We ran harmonic transition-state theory on r2SCAN+rVV10//rev-vdW-DF2 on the reaction Ta(N(CH3)2)2(NH)* → Ta(N(CH3)2)2* + NH* on N-terminated ε-TaN(10-11) (remark: the same calculation in rev-vdW-DF2 missed its lab check on barriers; the saddle has no imaginary mode on a rigid slab; the barrier may be too low, as DFT didn't follow the whole path) and found that its base-10 logarithm of the forward reaction rate constant in s⁻¹ at 200 °C is -1.4, its base-10 logarithm of the forward reaction rate constant in s⁻¹ at 300 °C is 1.1, its base-10 logarithm of the forward reaction rate constant in s⁻¹ at 400 °C is 2.9 and its log₁₀(k_−1/s⁻¹), reverse step, per site with θ = 1 for each reacting adsorbate, T = 300 °C is 5.6. When HCOOH* → COOH* + H* on Mo(110) already carrying 8.9 × 10¹⁴ Cl adatoms/cm² (1.12 nm² surface supercell) is calculated with harmonic transition-state theory on r2SCAN+rVV10//rev-vdW-DF2 (remark: the same calculation in rev-vdW-DF2 missed its lab check on clean surfaces' barriers; the layer rearranges into a higher form than its reference, and a lower one may exist), the base-10 logarithm of the forward reaction rate constant in s⁻¹ at 200 °C is 0.5, the base-10 logarithm of the forward reaction rate constant in s⁻¹ at 300 °C is 2.2, the base-10 logarithm of the forward reaction rate constant in s⁻¹ at 400 °C is 3.4, the log₁₀(k_−1/s⁻¹), reverse step, per site with θ = 1 for each reacting adsorbate, T = 300 °C is 2.8 and the log10 γ (reaction probability per gas-phase collision with the surface, no blocking by the layer, 300 °C) is -10.7. We ran harmonic transition-state theory on rev-vdW-DF2 on the reaction Al(CH3)* + H* → Al* + CH4* on Al-terminated RuAl(100) (remark: this method missed its lab check on barriers; a lower minimum lies just before the saddle) and found that its log10 of the forward rate constant in s⁻¹ at 200 °C, per site at unit coverages is -1.7, its log10 of the forward rate constant in s⁻¹ at 300 °C, per site at unit coverages is 1.0 and its log10 of the forward rate constant in s⁻¹ at 400 °C, per site at unit coverages is 2.8. We ran harmonic transition-state theory on rev-vdW-DF2 on the reaction Ru(acac)3* → Ru(CH3C(O)CHC(CH2)O)(acac)2* + H* on Ru(0001) precovered with 12.6 Si per nm² (1.59 nm² cell, acac: acetylacetonate) (remark: this method missed its lab check on clean surfaces' barriers; the surface itself rearranges; an adsorbed state may be short-lived; the layer has a lower arrangement that the search missed; the barrier may be far too high, as the path may not begin at the reactant's lowest pose; the layer rearranges into a lower form than its reference; the search may have missed a lower arrangement of the layer; only an estimate, as no saddle converged; may be too fast, as any rise to the separated fragments isn't counted) and found that its base-10 logarithm of the forward reaction rate constant in s⁻¹ at 200 °C is 9.9, its base-10 logarithm of the forward reaction rate constant in s⁻¹ at 300 °C is 10.1 and its base-10 logarithm of the forward reaction rate constant in s⁻¹ at 400 °C is 10.3. When cyclo[CH2CH2CH2CH2CH2CH2]* + * → cyclo[CH2CH2CH2CH2CH2CH]* + H* over Rh(211) is calculated with harmonic transition-state theory on RPBE//rev-vdW-DF2 (remark: the reactant is unbound in this method, so this means little), the base-10 logarithm of the forward reaction rate constant in s⁻¹ at 200 °C is 8.3, the base-10 logarithm of the forward reaction rate constant in s⁻¹ at 300 °C is 9.0 and the base-10 logarithm of the forward reaction rate constant in s⁻¹ at 400 °C is 9.6. When the surface reaction OSiO_ads → SiO_ads + O_ads on single-crystal Ir(111) is calculated with harmonic transition-state theory on rev-vdW-DF2 (remark: this method missed its lab check on barriers), the base-10 logarithm of the forward reaction rate constant in s⁻¹ at 200 °C is 3.5, the base-10 logarithm of the forward reaction rate constant in s⁻¹ at 300 °C is 5.3, the base-10 logarithm of the forward reaction rate constant in s⁻¹ at 400 °C is 6.5 and the log₁₀(k_−1/s⁻¹), reverse step, per site with θ = 1 for each reacting adsorbate, T = 300 °C is 6.4. When the reaction COOH* → CO* + OH* on Ni/Si-terminated NiSi(010) (axes b < a < c) is calculated with harmonic transition-state theory on rev-vdW-DF2 (remark: this method missed its lab check on barriers; the saddle is mainly another motion than the bond's breaking), the base-10 logarithm of the forward reaction rate constant in s⁻¹ at 200 °C is 7.0, the base-10 logarithm of the forward reaction rate constant in s⁻¹ at 300 °C is 8.2, the base-10 logarithm of the forward reaction rate constant in s⁻¹ at 400 °C is 9.0 and the log₁₀(k_−1/s⁻¹), reverse step, per site with θ = 1 for each reacting adsorbate, T = 300 °C is 0.1. We ran harmonic transition-state theory on rev-vdW-DF2 on the reaction SiBr3N(CH3)2* → N(CH3)2* + SiBr3* on Si-terminated C49-TiSi2(021) (axes a < c < b) (remark: this method missed its lab check on barriers; only an estimate, as no saddle converged) and found that its base-10 logarithm of the forward reaction rate constant in s⁻¹ at 200 °C is -1.0, its base-10 logarithm of the forward reaction rate constant in s⁻¹ at 300 °C is 1.4, its base-10 logarithm of the forward reaction rate constant in s⁻¹ at 400 °C is 3.2, its log₁₀(k_−1/s⁻¹), reverse step, per site with θ = 1 for each reacting adsorbate, T = 300 °C is -6.0 and its log10 of the fraction of gas-phase collisions with the surface that lead to reaction at 300 °C is -10.9. When the reaction CoH(tmeda)Cl* → Co(tmeda)Cl* + H* on Al/Co-terminated CoAl(110) (tmeda: tetramethylethylenediamine) is calculated with harmonic transition-state theory on rev-vdW-DF2 (remark: this method missed its lab check on barriers; the program warned about an electronic state), the base-10 logarithm of the forward reaction rate constant in s⁻¹ at 200 °C is 10.0, the base-10 logarithm of the forward reaction rate constant in s⁻¹ at 300 °C is 10.5 and the base-10 logarithm of the forward reaction rate constant in s⁻¹ at 400 °C is 10.9. We ran harmonic transition-state theory on r2SCAN+rVV10//rev-vdW-DF2 on the reaction Rh(cyclo[CCHCHCHCH])(C2H4)2* → Rh(C2H4)2* + cyclo[CCHCHCHCH]* on Si-terminated MnP-type RhSi(011) (axes b < a < c) (remark: the same calculation in rev-vdW-DF2 missed its lab check on barriers; the saddle has no imaginary mode on a rigid slab; the barrier may be too low, as DFT didn't follow the whole path) and found that its base-10 logarithm of the forward reaction rate constant in s⁻¹ at 200 °C is 2.3, its base-10 logarithm of the forward reaction rate constant in s⁻¹ at 300 °C is 4.0, its base-10 logarithm of the forward reaction rate constant in s⁻¹ at 400 °C is 5.3 and its log₁₀(k_−1/s⁻¹), reverse step, per site with θ = 1 for each reacting adsorbate, T = 300 °C is -0.1. We ran harmonic transition-state theory on r2SCAN+rVV10//rev-vdW-DF2 on the reaction ScCl3* + AlI2* → AlClI2* + ScCl2* on Al/Sc-terminated Al3Sc(111) (remark: the same calculation in rev-vdW-DF2 missed its lab check on barriers; the barrier may be too low, as DFT didn't follow the whole path) and found that its log10 of the forward rate constant in s⁻¹ at 200 °C, per site at unit coverages is 6.0, its log10 of the forward rate constant in s⁻¹ at 300 °C, per site at unit coverages is 7.4, its log10 of the forward rate constant in s⁻¹ at 400 °C, per site at unit coverages is 8.3 and its log₁₀(k_−1/s⁻¹), reverse step, per site with θ = 1 for each reacting adsorbate, T = 300 °C is 13.1.